Q: What does transition-state theory on rev-vdW-DF2//r2SCAN+rVV10 give for (2,4-dimethylpentadienyl)(ethylcyclopentadienyl)ruthenium adsorbed on clean W(110) surface (1.13 nm² periodic slab model) (remark: this method missed its lab check on desorption; crowded by its periodic images; the adsorbed molecule has a nearly broken bond)?
A: The Arrhenius Ea for molecular desorption at 250 °C is 4.00 eV, the base-10 logarithm of the rate constant for desorption of the intact molecule in s⁻¹ at 150 °C is -27.6, the base-10 logarithm of the rate constant for desorption of the intact molecule in s⁻¹ at 250 °C is -18.5, the base-10 logarithm of the rate constant for desorption of the intact molecule in s⁻¹ at 350 °C is -12.3 and the base-10 logarithm of the rate constant for desorption of the intact molecule in s⁻¹ at 450 °C is -7.9.

Task: estimate the transition-state theory on HSE06-D3(BJ)//r2SCAN+rVV10 result for H2O adsorbed on a full inhibitor layer of HCOOH (bound by HCOOH + OH* → CHO2* + H2O; 4.1 per nm²) on amorphous SiO2 with 4.1 OH per nm² (1.45 nm² cell) (remark: r2SCAN+rVV10 missed its lab check on layers' densities and losses; one patch of a glass that a learned potential made; the reference surface relaxed to a lower form; the slab has a lower form).
Answer: Arrhenius Ea for molecular desorption at 250 °C 0.43 eV, base-10 logarithm of the rate constant for desorption of the intact molecule in s⁻¹ at 150 °C 9.8, base-10 logarithm of the rate constant for desorption of the intact molecule in s⁻¹ at 250 °C 10.8, base-10 logarithm of the rate constant for desorption of the intact molecule in s⁻¹ at 350 °C 11.4 and base-10 logarithm of the rate constant for desorption of the intact molecule in s⁻¹ at 450 °C 11.9

Q: What does transition-state theory on rev-vdW-DF2//r2SCAN+rVV10 give for TaCl5 adsorbed on a-Si₃N₄ with 4.3 NH₂/nm² and 4.3 NH/nm² (1.16 nm² periodic slab model) (remark: not checked against measurements; includes a surface proton's move; one patch of a glass that a learned potential made; the slab has a lower form)?
A: The Arrhenius Ea for molecular desorption at 250 °C is 1.70 eV, the base-10 logarithm of the rate constant for desorption of the intact molecule in s⁻¹ at 150 °C is -1.9, the base-10 logarithm of the rate constant for desorption of the intact molecule in s⁻¹ at 250 °C is 2.0, the base-10 logarithm of the rate constant for desorption of the intact molecule in s⁻¹ at 350 °C is 4.6 and the base-10 logarithm of the rate constant for desorption of the intact molecule in s⁻¹ at 450 °C is 6.5.

Task: estimate the transition-state theory on r2SCAN+rVV10 result for MoCl5 adsorbed on a full inhibitor layer of acetylacetone (enol) (bound by Hacac + OH* → C5H7O2* + H2O; 3.6 per nm²), less one molecule per cell, on amorphous Al2O3 with 7.2 OH per nm² (1.11 nm² cell) (remark: not checked against measurements; a better pose may have been missed; one patch of a glass that a learned potential made; the adsorbed precursor has a lower state, perhaps behind a barrier; the slab has a lower form; with estimated vibrations).
Answer: Arrhenius Ea for molecular desorption at 400 °C 0.60 eV, log10 of the pre-exponential for desorption of the adsorbed molecule without reaction, in s⁻¹, at 400 °C 16.5, base-10 logarithm of the rate constant for desorption of the intact molecule in s⁻¹ at 250 °C 10.7, base-10 logarithm of the rate constant for desorption of the intact molecule in s⁻¹ at 400 °C 12.0 and base-10 logarithm of the rate constant for desorption of the intact molecule in s⁻¹ at 550 °C 12.8

Q: What does transition-state theory on r2SCAN+rVV10 give for H2O adsorbed on a full inhibitor layer of hexanethiol (bound by HexSH → C6H13S* + ½ H2; 5.7 per nm²) on clean Ru(0001) surface (1.57 nm² periodic slab model) (remark: this method missed its lab check on layers' densities and losses)?
A: The Arrhenius Ea for molecular desorption at 250 °C is 0.27 eV, the log10 of the pre-exponential for desorption of the adsorbed molecule without reaction, in s⁻¹, at 250 °C is 15.3, the base-10 logarithm of the rate constant for desorption of the intact molecule in s⁻¹ at 150 °C is 12.1, the base-10 logarithm of the rate constant for desorption of the intact molecule in s⁻¹ at 250 °C is 12.7 and the base-10 logarithm of the rate constant for desorption of the intact molecule in s⁻¹ at 350 °C is 13.1.

Task: estimate the transition-state theory on rev-vdW-DF2//r2SCAN+rVV10 result for (1-ethyl-1,4-cyclohexadiene)(ethylbenzene)ruthenium adsorbed on a full inhibitor layer of acetic acid (bound by AcOH → C2H3O2* + ½ H2; 5.6 per nm²), less one molecule per cell, on pristine TiN(100) (1.78 nm² periodic slab model) (remark: not checked against measurements; with estimated vibrations).
Answer: Arrhenius Ea for molecular desorption at 250 °C 0.77 eV, base-10 logarithm of the rate constant for desorption of the intact molecule in s⁻¹ at 150 °C 9.8, base-10 logarithm of the rate constant for desorption of the intact molecule in s⁻¹ at 250 °C 11.6 and base-10 logarithm of the rate constant for desorption of the intact molecule in s⁻¹ at 350 °C 12.8

Task: estimate the transition-state theory on ωB97M-V//r2SCAN+rVV10 result for tetrakis(dimethylamido)hafnium adsorbed on a full inhibitor layer of 3-hexyne (bound by hexyne + H* → C6H11*; 2.5 per nm²) on amorphous HfO₂ surface bearing 6.7 OH groups per nm² (1.19 nm² periodic slab model) (remark: not checked against measurements; one patch of a glass that a learned potential made; with estimated vibrations).
Answer: Arrhenius Ea for molecular desorption at 250 °C 0.75 eV, base-10 logarithm of the rate constant for desorption of the intact molecule in s⁻¹ at 150 °C 10.2, base-10 logarithm of the rate constant for desorption of the intact molecule in s⁻¹ at 250 °C 11.9 and base-10 logarithm of the rate constant for desorption of the intact molecule in s⁻¹ at 350 °C 13.1

Task: estimate the transition-state theory on r2SCAN+rVV10 result for MoCl5 adsorbed on a full inhibitor layer of butylamine (bound by BuNH2 → C4H10N* + ½ H2; 5.9 per nm²), less one molecule per cell, on clean Mo(110) surface (1.54 nm² periodic slab model) (remark: not checked against measurements; it binds more strongly between the inhibitors; the adsorbed precursor is ionized, so this holds only at about one per cell; with estimated vibrations).
Answer: Arrhenius Ea for molecular desorption at 400 °C 1.85 eV, log10 of the pre-exponential for desorption of the adsorbed molecule without reaction, in s⁻¹, at 400 °C 16.8, base-10 logarithm of the rate constant for desorption of the intact molecule in s⁻¹ at 250 °C -1.0, base-10 logarithm of the rate constant for desorption of the intact molecule in s⁻¹ at 400 °C 3.0 and base-10 logarithm of the rate constant for desorption of the intact molecule in s⁻¹ at 550 °C 5.5